DFT results

compound	space group	case	theory	50% thermal conductivity accumulation frequency [1/cm]	90% thermal conductivity accumulation frequency [1/cm]
SrHo2S4	Pnma	at 600 K	r2SCAN	40	104
MnCr2Se3S	Cm, #8	at 600 K	r2SCAN	62	129
Sc3AlO6	R-3, #148	at 300 K	r2SCAN	102	240
ErBi2O4Br	P4/mmm, #123	at 600 K	r2SCAN	58	317
InIrO4	P2/c, #13	at 600 K	r2SCAN	68	172
Sc4BCl6	Pbam, #55	at 600 K	r2SCAN	65	164
SrV2(P2O7)2	P-1, #2	at 600 K	r2SCAN+U	96	507
scheelite YbPO4	-	at 600 K	r2SCAN	71	342